Calculated properties

1. wurtzite Al0.67Sc0.33N with La on 16.7% of the cation sites, (0001) film at +2% biaxial strain, one quasi-random Al24Sc16La8N48 cell: HSE06 on r²SCAN+rVV10 geometries (remark: this method missed its lab check) computed energy gap (counting any defect levels) 3.15 eV
2. wurtzite GaN with 8.33% Ca and 8.33% Ti on the cation sublattice, stress-free, one quasi-random Ga40Ca4Ti4N48 cell: DFT-HSE06 (remark: this method missed its lab check) computed energy gap (counting any defect levels) 3.06 eV